DFT-r2SCAN gives Cr2 Mo3 Ti1 V6 (Immm, #71) a N(E) within ~0.4 eV of EF of 1.117 states/eV per atom, a largest normal-mode wavenumber at the simulation cell's Brillouin-zone center of 310.6 cm-1 and a ΔE_mix vs. Fm-3m V2MoCr and Fm-3m V2MoTi of 4.010 meV/atom.
r2SCAN+rVV10 gives LaMnSi3 (Fmm2) a N(E) within ~0.4 eV of EF of 0.635 states/eV per atom.
optB88-vdW predicts that Ru2 Si2 Yb1 (I4/mmm, #139) has a N(E) within ~0.4 eV of EF of 0.413 states/eV per atom.
r2SCAN-L predicts that Ag1 In1 La6 Zn4 (I4/mmm, #139) has a N(E) within ~0.4 eV of EF of 0.980 states/eV per atom.
r2SCAN+rVV10 predicts that B2 CoGa (Pm-3m) has a N(E) within ~0.4 eV of EF of 0.565 states/eV per atom.
DFT (LDA) gives As1 Hf4 P1 Te4 (C2/m, #12) a N(E) within ~0.4 eV of EF of 0.343 states/eV per atom.
HISS+SOC gives B4 Nb1 Zr1 (Pmma, #51) (m/n superlattice, m = 2, n = 2) a N(E) within ~0.4 eV of EF of 0.225 states/eV per atom.
vdW-DF3-opt1 predicts that Pb3CdSn2Se6 (Amm2) has a N(E) within ~0.4 eV of EF of 0.078 states/eV per atom.
DFT-r2SCAN predicts that Bi1 In1 S2 (C2/m, #12) (under 2 GPa pressure) has a N(E) within ~0.4 eV of EF of 0.128 states/eV per atom and a largest normal-mode wavenumber at the simulation cell's Brillouin-zone center of 342.4 cm-1.
DFT-r2SCAN predicts that Al4 Rh1 Zn1 (I41/amd, #141) has a N(E) within ~0.4 eV of EF of 0.359 states/eV per atom.
r2SCAN+SOC gives Al1 Hf2 Si2 (C2/m, #12) a N(E) within ~0.4 eV of EF of 0.378 states/eV per atom.
DFT-r2SCAN gives B4 Ba2 Co1 Ir2 Rh1 (C222, #21) a N(E) within ~0.4 eV of EF of 0.287 states/eV per atom, a largest normal-mode wavenumber at the simulation cell's Brillouin-zone center of 730.2 cm-1 and a ΔE_mix vs. I-4m2 BaIrRhB2 and I-4m2 BaIrCoB2 of 3.787 meV/atom.
DFT (LDA) gives Pd2 Pt1 (P-3m1, #164) a N(E) within ~0.4 eV of EF of 1.672 states/eV per atom.
DFT-r2SCAN predicts that InGa5PSb5 (P3m1) (on the lattice of InGa5PAs5) has a N(E) within ~0.4 eV of EF of 0.078 states/eV per atom.
AM05 gives Co6 Ga1 Sn4 Zn1 (P6/mmm, #191) (in the unit cell of Co6ZnGaGe4) a N(E) within ~0.4 eV of EF of 0.870 states/eV per atom, a spin polarization around the Fermi energy of -7.92 % and a maximum atom-resolved spin moment of 0.371 Bohr magnetons.
HISS gives LaCuGa (Imm2) a N(E) within ~0.4 eV of EF of 0.399 states/eV per atom.